{"compound": "polar orthorhombic Hf0.5Zr0.5O2 (space group Pca2₁)", "system": "biaxially strained (0%) (111) film, single Hf16Zr16O64 SQS, coherent polarization reversal by exchange of the polar and nonpolar spacer layers", "method": "r2SCAN+rVV10", "remark": "not checked against measurements", "half of the polarisation reversal 2P_s along the c-axis [μC cm⁻²]": 53.8, "projection of the spontaneous electric polarisation onto the film normal [μC cm⁻²]": 31.4}
{"compound": "Ga0.75Sc0.25N in the wurtzite structure with 2.08% of its cations and 2.08% of its nitrogen atoms removed to form compensating vacancies", "system": "unstressed, one Ga35Sc12N47 SQS, uniform polarity inversion across the flat-layer hexagonal state", "method": "DFT (PBEsol)", "half of the polarisation reversal 2P_s along the c-axis [μC cm⁻²]": 112.7}
{"compound": "wurtzite-structure GaN with 16.7% of its cation sites occupied by Gd", "system": "(0001) layer under equibiaxial strain of -3%, one Ga40Gd8N48 special quasi-random cell, domain-wall-free polarity inversion through the h-BN-like layered structure", "method": "DFT (PBEsol)", "half of the polarisation reversal 2P_s along the c-axis [μC cm⁻²]": 134.3}
{"compound": "wurtzite-structure GaN with 33.3% of its cation sites occupied by Sc", "system": "(0001) layer under equibiaxial strain of 0%, one Ga32Sc16N48 special quasi-random cell, domain-wall-free polarity inversion through the h-BN-like layered structure", "method": "r2SCAN+rVV10", "half of the polarisation reversal 2P_s along the c-axis [μC cm⁻²]": 116.5, "mean anion displacement relative to the cations [angstrom]": 1.180, "effective charge of an anion over its travel [e]": -3.02}
{"compound": "wurtzite Ga0.75Sc0.25N with Gd on 4.17% of the cation sites", "system": "stress-free, one quasi-random Ga34Sc12Gd2N48 cell, uniform polarization reversal through the layered hexagonal structure", "method": "DFT-LDA", "half of the polarisation reversal 2P_s along the c-axis [μC cm⁻²]": 119.6}
{"compound": "wurtzite GaN with B on 8.33% of the cation sites", "system": "(0001) film at +3% biaxial strain, one quasi-random Ga44B4N48 cell, uniform polarization reversal through the layered hexagonal structure", "method": "r2SCAN+rVV10", "half of the polarisation reversal 2P_s along the c-axis [μC cm⁻²]": 127.8, "mean anion displacement relative to the cations [angstrom]": 1.172, "effective charge of an anion over its travel [e]": -3.06}
{"compound": "B-substituted wurtzite AlN (25% of all cation sites) with substitution limited to every second c-plane cation layer", "system": "Al36B12N48 cell relaxed to zero stress, spatially uniform P reversal passing through the layered hexagonal configuration", "method": "r2SCAN+rVV10", "half of the polarisation reversal 2P_s along the c-axis [μC cm⁻²]": 150.5, "mean anion displacement relative to the cations [angstrom]": 1.176, "effective charge of an anion over its travel [e]": -2.98}
{"compound": "wurtzite-structure Ga0.75Sc0.25N with 12.5% of its cation sites occupied by Gd", "system": "unstressed, one Ga30Sc12Gd6N48 SQS, uniform polarity inversion across the flat-layer hexagonal state", "method": "DFT (PBEsol)", "half of the polarisation reversal 2P_s along the c-axis [μC cm⁻²]": 107.8}
{"compound": "wurtzite-structure Ga0.75Sc0.25N with 8.33% of its cation sites occupied by Y", "system": "unstressed, one Ga32Sc12Y4N48 SQS, uniform polarity inversion across the flat-layer hexagonal state", "method": "DFT-LDA", "half of the polarisation reversal 2P_s along the c-axis [μC cm⁻²]": 114.7}
{"compound": "wurtzite GaN with Y on 33.3% of the cation sites", "system": "(0001) film at -2% biaxial strain, one quasi-random Ga32Y16N48 cell, uniform polarization reversal through the layered hexagonal structure", "method": "r2SCAN+rVV10", "half of the polarisation reversal 2P_s along the c-axis [μC cm⁻²]": 116.9, "mean anion displacement relative to the cations [angstrom]": 1.294, "effective charge of an anion over its travel [e]": -2.93}
{"compound": "wurtzite-structure GaN with 37.5% of its cation sites occupied by Sc", "system": "unstressed, one Ga30Sc18N48 SQS, uniform polarity inversion across the flat-layer hexagonal state", "method": "DFT (PBEsol)", "half of the polarisation reversal 2P_s along the c-axis [μC cm⁻²]": 114.5}
{"compound": "wurtzite-structure GaN with 50% of its cation sites occupied by Sc", "system": "(0001) layer under equibiaxial strain of +2%, one Ga24Sc24N48 special quasi-random cell, domain-wall-free polarity inversion through the h-BN-like layered structure", "method": "DFT (r2SCAN)", "half of the polarisation reversal 2P_s along the c-axis [μC cm⁻²]": 85.7}
{"compound": "wurtzite-structure AlN with 8.33% of its cation sites occupied by Gd", "system": "(0001) layer under equibiaxial strain of +1%, one Al44Gd4N48 special quasi-random cell, domain-wall-free polarity inversion through the h-BN-like layered structure", "method": "DFT (PBEsol)", "half of the polarisation reversal 2P_s along the c-axis [μC cm⁻²]": 121.1}
{"compound": "wurtzite AlN with Sc on 41.7% of the cation sites", "system": "(0001) film at -2% biaxial strain, one quasi-random Al28Sc20N48 cell, uniform polarization reversal through the layered hexagonal structure", "method": "DFT (r2SCAN)", "half of the polarisation reversal 2P_s along the c-axis [μC cm⁻²]": 118.2}
{"compound": "wurtzite-structure GaN with 8.33% of its cation sites occupied by B", "system": "unstressed, one Ga44B4N48 SQS, uniform polarity inversion across the flat-layer hexagonal state", "method": "DFT (PBEsol)", "half of the polarisation reversal 2P_s along the c-axis [μC cm⁻²]": 137.9}
{"compound": "wurtzite-structure Al0.67Sc0.33N with 8.33% of its cation sites occupied by Ga", "system": "(0001) layer under equibiaxial strain of +1%, one Al28Sc16Ga4N48 special quasi-random cell, domain-wall-free polarity inversion through the h-BN-like layered structure", "method": "DFT (PBEsol)", "half of the polarisation reversal 2P_s along the c-axis [μC cm⁻²]": 102.4}
{"compound": "polar orthorhombic HfO2 (space group Pca2₁)", "system": "stress-free, uniform polarization reversal through the tetragonal structure", "method": "DFT (PBEsol)", "half of the polarisation reversal 2P_s along the c-axis [μC cm⁻²]": 54.4}
{"compound": "wurtzite-structure GaN", "system": "stress-free, uniform polarization reversal through the layered hexagonal structure", "method": "r2SCAN+rVV10", "half of the polarisation reversal 2P_s along the c-axis [μC cm⁻²]": 134.2, "mean anion displacement relative to the cations [angstrom]": 1.276, "effective charge of an anion over its travel [e]": -2.97}
{"compound": "wurtzite GaN with Y on 16.7% of the cation sites", "system": "stress-free, one quasi-random Ga40Y8N48 cell, uniform polarization reversal through the layered hexagonal structure", "method": "DFT (r2SCAN)", "half of the polarisation reversal 2P_s along the c-axis [μC cm⁻²]": 120.0}
{"compound": "wurtzite-structure Al0.67Sc0.33N with 8.33% of its cation sites occupied by Y", "system": "(0001) layer under equibiaxial strain of -2%, one Al28Sc16Y4N48 special quasi-random cell, domain-wall-free polarity inversion through the h-BN-like layered structure", "method": "r2SCAN+rVV10", "half of the polarisation reversal 2P_s along the c-axis [μC cm⁻²]": 114.8, "mean anion displacement relative to the cations [angstrom]": 1.150, "effective charge of an anion over its travel [e]": -2.95}
{"compound": "wurtzite-structure Al0.75Sc0.25N with 16.7% of its cation sites occupied by Y", "system": "(0001) layer under equibiaxial strain of -1%, one Al28Sc12Y8N48 special quasi-random cell, domain-wall-free polarity inversion through the h-BN-like layered structure", "method": "DFT (r2SCAN)", "half of the polarisation reversal 2P_s along the c-axis [μC cm⁻²]": 107.2}
{"compound": "wurtzite-structure GaN with 6.25% of its cation sites occupied by B", "system": "unstressed, one Ga45B3N48 SQS, uniform polarity inversion across the flat-layer hexagonal state", "method": "DFT (r2SCAN)", "half of the polarisation reversal 2P_s along the c-axis [μC cm⁻²]": 136.9}
{"compound": "wurtzite-structure GaN with 8.33% of its cation sites occupied by Sc", "system": "(0001) layer under equibiaxial strain of +1%, one Ga44Sc4N48 special quasi-random cell, domain-wall-free polarity inversion through the h-BN-like layered structure", "method": "DFT-LDA", "half of the polarisation reversal 2P_s along the c-axis [μC cm⁻²]": 128.6}
{"compound": "wurtzite-structure Ga0.75Sc0.25N with 12.5% of its cation sites occupied by Y", "system": "unstressed, one Ga30Sc12Y6N48 SQS, uniform polarity inversion across the flat-layer hexagonal state", "method": "DFT-LDA", "half of the polarisation reversal 2P_s along the c-axis [μC cm⁻²]": 108.1}
{"compound": "wurtzite-structure AlN with 27.1% of its cation sites occupied by Sc", "system": "(0001) layer under equibiaxial strain of -1%, one Al35Sc13N48 special quasi-random cell, domain-wall-free polarity inversion through the h-BN-like layered structure", "method": "r2SCAN+rVV10", "half of the polarisation reversal 2P_s along the c-axis [μC cm⁻²]": 122.2, "mean anion displacement relative to the cations [angstrom]": 1.150, "effective charge of an anion over its travel [e]": -2.97}
{"compound": "polar orthorhombic (Pca21) HfO2 with Y on 6.25% of the cation sites and compensating vacancies on 1.56% of the O sites, with the dopants filling adjacent cation planes in turn, normal to the polar phase's b axis", "system": "stress-free, Hf30Y2O63 cell, uniform polarization reversal through the tetragonal structure", "method": "r2SCAN+rVV10", "half of the polarisation reversal 2P_s along the c-axis [μC cm⁻²]": 49.3, "mean anion displacement relative to the cations [angstrom]": 0.537, "effective charge of an anion over its travel [e]": -1.95}
{"compound": "wurtzite-structure GaN with 25% of its cation sites occupied by Sc", "system": "(0001) layer under equibiaxial strain of -1%, one Ga36Sc12N48 special quasi-random cell, domain-wall-free polarity inversion through the h-BN-like layered structure", "method": "DFT-LDA", "half of the polarisation reversal 2P_s along the c-axis [μC cm⁻²]": 128.6}
{"compound": "wurtzite ZnO with Mg on 16.7% of the cation sites", "system": "(0001) film at +2% biaxial strain, one quasi-random Zn40Mg8O48 cell, uniform polarization reversal through the layered hexagonal structure", "method": "DFT-LDA", "half of the polarisation reversal 2P_s along the c-axis [μC cm⁻²]": 77.5}
{"compound": "wurtzite ZnO", "system": "(0001) film at 0% biaxial strain, uniform polarization reversal through the layered hexagonal structure", "method": "DFT (r2SCAN)", "half of the polarisation reversal 2P_s along the c-axis [μC cm⁻²]": 84.9}
{"compound": "wurtzite-structure AlN with 33.3% of its cation sites occupied by Gd", "system": "(0001) layer under equibiaxial strain of 0%, one Al32Gd16N48 special quasi-random cell, domain-wall-free polarity inversion through the h-BN-like layered structure", "method": "DFT-LDA", "half of the polarisation reversal 2P_s along the c-axis [μC cm⁻²]": 108.8}
{"compound": "wurtzite-structure Al0.67Sc0.33N with 12.5% of its cation sites occupied by Gd", "system": "unstressed, one Al26Sc16Gd6N48 SQS, uniform polarity inversion across the flat-layer hexagonal state", "method": "DFT-LDA", "half of the polarisation reversal 2P_s along the c-axis [μC cm⁻²]": 94.1}
{"compound": "wurtzite-structure AlN with 6.25% of its cation sites occupied by B", "system": "unstressed, one Al45B3N48 SQS, uniform polarity inversion across the flat-layer hexagonal state", "method": "DFT-LDA", "half of the polarisation reversal 2P_s along the c-axis [μC cm⁻²]": 139.3}